DFT results

LaIrGa5 (#123) / MACE-MPA-0 (machine-learned potential) / lowest zone-centre optic mode frequency (negative when imaginary): 65.33 1/cm